DFT results

Compound, Case, Functional, Remark, Fermi-referenced Ni 2p3/2 XPS binding energy calibrated to a single measured peak [eV], Ni 2p3/2 chemical shift referenced to the substrate's own Ni 2p3/2 line [eV]
pristine NiAl (110) facet, "surface Ni atom (bonded to 6 Al and 4 Ni, and to C of the adsorbate; level with the adsorbate-free surface's top heavy atom; one of 2 alike) beside intact adsorbed Mo(CO)6, at a coverage of 1.08/nm²", RPBE ΔSCF on r2SCAN+rVV10 geometries, "its lab check passed, but had no case like this; at best metastable, as a reacted form is lower", 853.55, 0.68